* amorphous SiO2 with 4.1 OH per nm², C atom (in a molecule with no bond to the surface; bonded to 3 H and Si; one of 3 alike) of intact adsorbed SiMe3Cl, coverage 0.69 per nm²: r2SCAN on r2SCAN+rVV10 geometries (remark: one small patch, and a learned potential made the glass; the surface is metastable, as it has a lower form) Bader charge of C (ground state) -0.72 e, Bader charge of C (with the core hole, counting its charge) -1.42 e, adsorbate's gain of Bader electrons with the core hole (which overstates the charge transfer) 0.06, range of the initial-state C 1s shifts over the like atoms (highest less lowest) 0.21 eV